Computed values

When Ge3SeTe2 [Pmmn] (+1% biaxial strain in the (100) plane) is calculated with GGA-PBEsol, the elastic strain energy is 1.370 meV atom⁻¹ and the average in-plane stress (tensile positive) is 1.022 GPa. When L12 AuCu3 (strained +3.6% in shear between [001] and [110]) is calculated with EAM (force field), the elastic strain energy is 4.125 meV atom⁻¹ and the shear stress is 2.831 GPa. When Sr2Cu2ZrSe5 [#12] (+1.5% [010] uniaxial strain) is calculated with SevenNet-l3i5 (machine-learned potential), the elastic strain energy is 1.340 meV atom⁻¹ and the stress along the uniaxial loading direction (positive for tension) is 1.200 GPa. When ZrPtAl [#189] (-2% [1-100] uniaxial strain) is calculated with GGA-PBEsol, the elastic strain energy is 2.469 meV atom⁻¹ and the stress along the uniaxial loading direction (positive for tension) is -1.754 GPa. When L21 VFe2Al (biaxial ε_∥ = +0.5%, (001) plane) is calculated with SCAN, the elastic strain energy is 0.980 meV atom⁻¹ and the average in-plane stress (tensile positive) is 3.001 GPa. When BiTeS [C2/m] (+2% biaxial strain in the (001) plane, other dimensions held) is calculated with GGA-PBEsol, the elastic strain energy is 4.962 meV atom⁻¹ and the average in-plane stress (tensile positive) is 1.303 GPa. We ran PET-OMat-S (machine-learned potential) on Zr8MnNi [#12] (ε = +1.5% along [010], all other strain components zero) and found that its elastic strain energy is 2.165 meV atom⁻¹ and its stress along the uniaxial loading direction (positive for tension) is 2.237 GPa. When wurtzite CdO [#186] (-1% [11-20] uniaxial strain) is calculated with GGA-PBEsol, the elastic strain energy is 0.232 meV atom⁻¹ and the stress along the uniaxial loading direction (positive for tension) is -0.463 GPa. We ran PET-OMat-S (machine-learned potential) on an isolated sheet of ordered Hf0.75Ti0.25S2 (-3% in-plane biaxial strain) and found that its elastic strain energy is 20.97 meV atom⁻¹ and its mean normal membrane stress (tension positive) is -3.162 N/m. We ran r2SCAN meta-GGA on TaV5Rh2 [#115] (biaxial ε_∥ = -1%, (001) plane) and found that its elastic strain energy is 4.632 meV atom⁻¹ and its average in-plane stress (tensile positive) is -5.153 GPa. When NiAl4 [I4/m] (-1.2% biaxial strain in the (001) plane) is calculated with EAM (force field), the elastic strain energy is 1.442 meV atom⁻¹ and the average in-plane stress (tensile positive) is -1.466 GPa. When zinc-blende CdSe [F-43m] (+2.4% biaxial strain in the (110) plane, other dimensions held) is calculated with PET-OMAD-S (machine-learned potential), the elastic strain energy is 11.16 meV atom⁻¹ and the average in-plane stress (tensile positive) is 2.513 GPa. We ran r2SCAN meta-GGA on La2AsPO8 [#82] (ε = +2% along [100], all other strain components zero) and found that its elastic strain energy is 3.088 meV atom⁻¹ and its stress along the uniaxial loading direction (positive for tension) is 4.178 GPa. When V4Co5Sb5 [#82] (+2% biaxial strain parallel to (100), zero out-of-plane strain) is calculated with PET-OMat-S (machine-learned potential), the elastic strain energy is 11.64 meV atom⁻¹ and the average in-plane stress (tensile positive) is 5.147 GPa. When Cr4CoNiB4 [#47] (biaxial ε_∥ = +2%, (100) plane) is calculated with MACE-MPA-0 (machine-learned potential), the elastic strain energy is 9.532 meV atom⁻¹ and the average in-plane stress (tensile positive) is 8.368 GPa. We ran r2SCAN meta-GGA on Pb8S5SeTe2 [P2/m] (+4.5% uniaxial strain along [001], other dimensions held) and found that its elastic strain energy is 13.54 meV atom⁻¹ and its stress along the uniaxial loading direction (positive for tension) is 3.305 GPa. We ran rev-vdW-DF2 on ordered In0.625Ga0.375Te0.5Se0.5 [#156] (biaxial ε_∥ = -1%, (0001) plane) and found that its elastic strain energy is 1.476 meV atom⁻¹ and its average in-plane stress (tensile positive) is -0.721 GPa. We ran PET-OMat-S (machine-learned potential) on KReF6 [#225] (+2% [110] uniaxial strain) and found that its elastic strain energy is 0.190 meV atom⁻¹ and its stress along the uniaxial loading direction (positive for tension) is 0.114 GPa. We ran BEEF-vdW on stannite Cu2CdSnSe4 [I-42m] (-3% uniaxial strain along [100], other dimensions held) and found that its elastic strain energy is 4.951 meV atom⁻¹ and its stress along the uniaxial loading direction (positive for tension) is -1.991 GPa. When In2Ga3Al3As8 [P3m1] (-2.4% biaxial strain in the (10-10) plane, other dimensions held) is calculated with PET-OMat-S (machine-learned potential), the elastic strain energy is 13.64 meV atom⁻¹ and the average in-plane stress (tensile positive) is -3.809 GPa. We ran PET-OMAD-S+D3(BJ) (machine-learned potential) on TaNb2VN4 [#25] (biaxial ε_∥ = +3%, (001) plane) and found that its elastic strain energy is 37.76 meV atom⁻¹ and its average in-plane stress (tensile positive) is 19.67 GPa. When PbMgSn3Se2Te3 [Amm2] (+1% biaxial strain in the (001) plane) is calculated with PET-OMat-S (machine-learned potential), the elastic strain energy is 1.883 meV atom⁻¹ and the average in-plane stress (tensile positive) is 0.960 GPa. We ran PET-OMat-S+D3(BJ) (machine-learned potential) on Ag2SiSeTe2 [Cmc21] (-0.8% biaxial strain in the (100) plane) and found that its elastic strain energy is 0.487 meV atom⁻¹ and its average in-plane stress (tensile positive) is -0.328 GPa. When ordered Mg0.25Hg0.75S [#160] (-1% [1-100] uniaxial strain) is calculated with MACE-MPA-0 (machine-learned potential), the elastic strain energy is 0.359 meV atom⁻¹ and the stress along the uniaxial loading direction (positive for tension) is -0.434 GPa. We ran MACE-MPA-0 (machine-learned potential) on SnPtS4 [#115] (+3% [001] uniaxial strain) and found that its elastic strain energy is 3.109 meV atom⁻¹ and its stress along the uniaxial loading direction (positive for tension) is 1.471 GPa. When Hf2S [#194] (-1.6% [1-100] uniaxial strain) is calculated with MACE-MPA-0 (machine-learned potential), the elastic strain energy is 3.083 meV atom⁻¹ and the stress along the uniaxial loading direction (positive for tension) is -3.079 GPa. When IrRhSi2 [P21/m] (+1% biaxial strain in the (010) plane, other dimensions held) is calculated with SevenNet-l3i5 (machine-learned potential), the elastic strain energy is 4.525 meV atom⁻¹ and the average in-plane stress (tensile positive) is 5.006 GPa. When Ba3Ag2Sb4 [C2/m] (+4.5% shear strain between [001] and [010]) is calculated with HSE06 hybrid DFT, the elastic strain energy is 2.892 meV atom⁻¹ and the shear stress is 0.612 GPa. When SrCaNi4F12 [C2/m] (+2% biaxial strain in the (001) plane, other dimensions held) is calculated with CHGNet 0.3.0 (machine-learned potential), the elastic strain energy is 4.230 meV atom⁻¹ and the average in-plane stress (tensile positive) is 2.317 GPa. We ran GFN1-xTB (tight binding) on Si2CN4 [#41] (biaxial ε_∥ = -1.5%, (010) plane) and found that its elastic strain energy is 3.564 meV atom⁻¹ and its average in-plane stress (tensile positive) is -2.662 GPa. When Ba2IrCuO6 [I4/m] (+2% biaxial strain in the (100) plane) is calculated with MACE-MPA-0 (machine-learned potential), the elastic strain energy is 4.818 meV atom⁻¹ and the average in-plane stress (tensile positive) is 2.656 GPa. When NaZn4As3 [#166] (-0.8% [11-20] uniaxial strain) is calculated with PET-OMat-S (machine-learned potential), the elastic strain energy is 0.280 meV atom⁻¹ and the stress along the uniaxial loading direction (positive for tension) is -0.564 GPa.